DFT results

According to HSE, AlCuNiTi (F-43m, no. 216) has a bulk modulus of 160 GPa.
At the TPSS level, SnPd2Nb (Fm-3m, no. 225) shows a formation energy of -0.34 eV per atom.
According to r²SCAN, Al3BSbAs3 (Amm2, no. 38) has a formation energy of -0.29 eV per atom.
At the SCAN+rVV10 level, ZrHf4S9Te (P3m1, no. 156) (uniaxially strained by +3% along [11-20]) shows a density of states within about 0.4 eV of the Fermi level of 0.191 states/eV per atom.
At the HSE06+D3 level, CO2 (P4_2/mnm, no. 136) shows a lattice constant c of 4.818 Å, a density of 1.613 g/cm³, a mean distance to the nearest neighbour of 1.162 Å, a shortest distance from O to its first shell of neighbours of 1.162 Å and a longest distance from O to its first shell of neighbours of 1.162 Å. As measured, CO2 (dry ice, Pa-3) has a density of 1560 kg/m³.
At the GGA-PBEsol level, Pb3Ge2Se2Te3 (Imm2) (on the lattice of Pb3Sn2Se2Te3) (remark: without LO-TO splitting) shows a highest zone-center phonon of 152 cm⁻¹.
According to r²SCAN, AlZr (Cmcm, no. 63) (in the ZrSi lattice) has a density of states within about 0.2 eV of the Fermi level of 0.665 states/eV per atom.
According to DD-r²SCANH, Mg2CdHgTe4 (P3m1) has a theoretical smallest direct gap of 1.435 eV.
At the GGA-PBEsol level, MgNaAsO4 (I-4, no. 82) (P = 20 GPa) shows a volume of 11.1 Å³ per atom.
According to HISS+SOC, In2AuPd (Fm-3m, no. 225) has a density of states within about 0.2 eV of the Fermi level of 0.196 states/eV per atom and a mean Fermi velocity of 14.30 10⁵ m/s.
At the GGA-PBEsol level, Na2Ba2BiSb (P-4m2) (remark: without LO-TO splitting) shows a highest zone-center phonon of 146 cm⁻¹.
According to HSE, Ga2Al4P3Sb3 (P-4m2) has a theoretical smallest direct gap of 1.152 eV.
At the r²SCAN level, FeMn2CrTa2 (C2/m, no. 12) (remark: doubtful) shows a volume of 13.7 Å³ per atom.
According to HSE, Al2PAs (P3m1, no. 156) (in the Ga2PAs lattice) has a mean distance to the nearest neighbour of 2.399 Å and a mean distance from the Al site to its 4 nearest neighbours of 2.414 Å.
At the GGA-PBEsol level, Mo2NbW6Ta3 (Immm, no. 71) shows a density of states within about 0.4 eV of the Fermi level of 0.477 states/eV per atom.
At the WC level, HfZrAu2 (P4mm) shows a density of states within about 0.2 eV of the Fermi level of 0.512 states/eV per atom and a mean Fermi velocity of 4.723 10⁵ m/s.
At the r²SCAN level, omega-Ti (+1.5% [0001] uniaxial strain, lateral dimensions fixed) (remark: without LO-TO splitting) shows a highest zone-center phonon of 229 cm⁻¹.
At the PET-OMat-S (machine-learned potential) level, In6PSb5 (Pmm2, no. 25) shows a lowest optical phonon at the zone centre (negative if imaginary) of 27.35 cm⁻¹, a mean lattice thermal conductivity at 300 K of 6.672 W/(m K) and a mean lattice thermal conductivity at 300 K with a single isotope of each element of 6.691 W/(m K).
At the WC level, Mg2SnGeO6 (C2/m) shows a formation energy of -2.02 eV per atom.
At the r²SCAN level, LiPd5 (Cmmm, no. 65) shows a density of 10.32 g/cm³, a mean distance to the nearest neighbour of 2.712 Å, a lattice constant a of 3.847 Å, a lattice constant b of 11.70 Å, a lattice constant c of 3.852 Å and a mean distance from the Li site to its 12 nearest neighbours of 2.719 Å.
According to GGA-PBEsol, Ga3In2NAs4 (R3m, no. 160) (under biaxial strain of +3% in the (0001) plane, other dimensions fixed) (remark: without LO-TO splitting) has a highest zone-center phonon of 551 cm⁻¹.
At the PET-MAD-S 1.6 (machine-learned potential) level, MoGeP (P4/nmm, no. 129) shows a formation energy of -0.15 eV per atom.
At the GAM level, K3CsS2 (P-4m2, no. 115) shows a hole mass (harmonic mean over directions) of 2.559 m_e, a shear modulus (Hill average) of 6.36 GPa, a Young's modulus (Hill average) of 16.93 GPa, an elastic constant C11 of 25.86 GPa and an elastic constant C12 of 14.49 GPa.
According to HSE, Cu2HgGeSe2Te2 (Fmm2) (-0.8% biaxial strain in the (010) plane) has a volume of 25.9 Å³ per atom.
According to HSE, PdPtBr6 (R-3) has a density of states within about 0.2 eV of the Fermi level of 0.622 states/eV per atom.
According to HSE, Al4InPSb4 (R3m, no. 160) has an electron effective mass of 0.14 electron masses.
At the GGA-PBEsol level, RuMgTe (F-43m, no. 216) shows a density of 7.117 g/cm³, a mean distance to the nearest neighbour of 2.676 Å, a lattice constant a of 6.181 Å and a mean distance from the Ru site to its 8 nearest neighbours of 2.676 Å.
At the r²SCAN level, Co4YbCaGe4 (Cmmm, no. 65) (remark: doubtful) shows a formation energy of -0.45 eV per atom.
At the HISS level, Cd2HgSTe2 (P3m1) shows a theoretical band gap of 0.72 eV.
At the rev-vdW-DF2 level, AgY2NaSe4 (P2/m, no. 10) (uniaxially strained by -2% along [010]) shows a theoretical smallest direct gap of 1.786 eV.
At the rVV10 level, SnTiTe4 (P2/m) (at 1.5 GPa) shows a volume of 30.0 Å³ per atom.
At the PET-MAD-S 1.6 (machine-learned potential) level, Na2FrAsSe4 (I-42m, no. 121) shows an elastic constant C44 of 3.98 GPa, a Poisson's ratio (Hill average) of 0.360, a longitudinal speed of sound in a polycrystal of 2.681 km/s, a transverse speed of sound in a polycrystal of 1.255 km/s and an elastic Debye temperature of 130.4 K.